First-principles data

Within r2SCAN meta-GGA, intermetallic BaLi [Pm-3m, #221] (remark: doubtful: it includes the strain energy of another functional's geometry) is found to have a mixing energy relative to Ba and Li in the Im-3m structure of 20.44 meV/atom.